DFT results

crystal  symmetry  functional  volume [Å³/atom]
hexagonal Ta$_2$Al$_3$C$_4$  #194  r2SCAN  11.1